Simulation summary

The (001) surface of CoAsS in Pca21 (ending in S over Co, from the bulk band edges) was studied in HSE06, where its VBM depth below vacuum equals 5.6 eV.
Within r2SCAN with HSE06 band edges, a Zr atom occupying an Y lattice site in monoclinic Sr2YAg5S6 in C2/m (remark: further charges may be stable) is found to have an unpaired electron count at charge +1 of 0.00 and an unpaired electron count at charge 0 of 1.